Simulation summary

* Cd3S3TeZn (R3m, rhombohedral), (11-20) facet, 12.4 Å thick: TASK ionisation energy 6.07 eV
* Bi2F8Ni, two-dimensional crystal: LDA+U ionisation energy 8.64 eV
* AsGa4N2P (Cm, monoclinic), (010) facet, 3.5 Å thick: HSE06 ionisation energy 5.99 eV
* CuO2Rb (C2/c, monoclinic), (100) facet, 12.7 Å thick: r²SCAN ionisation energy 4.49 eV
* H6IrNaPb (F-43m, cubic), (110) facet, 7.8 Å thick: r²SCAN ionisation energy 4.93 eV
* Cd4Se3Te (R3m, rhombohedral), (11-20) facet, 6.6 Å thick: HISS ionisation energy 6.30 eV
* AgCuIn2Te4 (I-42m), (100) surface, 15.8 Å film: LDA ionisation energy 5.05 eV
* PdZnF6 (R-3), (11-20) surface, 10.0 Å film: r2SCAN+D3(BJ) ionisation energy 8.96 eV
* Ge5S4Se8Sn, two-dimensional crystal: LDA ionisation energy 5.94 eV
* In2SeTe (Cm, monoclinic), two-dimensional crystal, 1-layer-thick film: r2SCAN+D4 (remark: doubtful) ionisation energy 5.53 eV
* ZnTe (zinc telluride) (P6_422, hexagonal), (11-20) facet, 5.0 Å thick: HISS ionisation energy 5.59 eV; vs measured: ZnTe (phase not stated): ionisation energy = 5.76 eV (photothreshold)
* YGaI4 (C2/m), sheet, 2 layers: rVV10 ionisation energy 5.49 eV
* Al2BaO8Ti2 (P-3, trigonal), (10-11) facet, 12.3 Å thick: r2SCAN+D3(BJ) ionisation energy 6.71 eV
* HfSe3Tl2 (P2_1/m, monoclinic), (010) facet, 4.0 Å thick: HSE06 ionisation energy 5.94 eV
* Rb2Se2Te (Cmc2_1, orthorhombic), (110) facet, 12.7 Å thick: r²SCAN ionisation energy 4.10 eV
* Ba2GeO2Te2 (P2_1/m, monoclinic), (010) facet, 9.6 Å thick: PBEsol ionisation energy 4.92 eV